DFT results

compound; system; functional; average bond distance r(Hf–F) [angstrom]; average Hf–O(hydroxide) bond length [angstrom]; Hf–water bond distance (avg.) [angstrom]; count of donated hydrogen bonds to outer-sphere water; hydrogen-bond number NHB (donor: outer waters, acceptor: solute)
aqueous [HfF(OH)4(H2O)]⁻ ion; octahedral, singlet; B3LYP-D4/C-PCM with 12 explicit outer waters; 2.083; 2.075; 2.306; 6; 7